When the second transition state in the aqueous cleavage of the Si-H bond of Si(OH)-H on an edge of a ten-atom cage cut from silicon and capped with H, as on a (100) face (a cluster model of silicon) by F⁻ with NH4⁺ (3 further explicit waters, etchant at 1 mol/L, its parts already together, associative path; at this point: Si-H breaks and H transfer) is calculated with B3LYP-D4/C-PCM, the distance between the central Si and the leaving H is 1.908 Å and the imag. freq. (abs. value) is 759 cm-1.